DFT results

Compound, Symmetry, System, Theory, Phonon contribution to the basal-plane electrical resistivity at 300 K [μΩ cm], c-axis electron-phonon resistivity at 300 K [μΩ cm], Total EPC strength λ, Mean free path le of conduction electrons at 300 K [nm], observed
hexagonal In1 Sn1 Ti6, P-6m2, on the lattice of Ti6InGe, r2SCAN meta-GGA, 125.3, 48.96, 0.470, 2.951, -
cubic Ba, Im-3m, -3% biaxial strain in the (001) plane, GGA-PBEsol, 33.59, 32.46, 0.298, 8.363, "unstrained Ba (Im-3m): resistivity 36 μΩ cm (293 K); unstrained Ba (bcc, Im-3m): resistivity 35.9 μΩ cm (293 K)"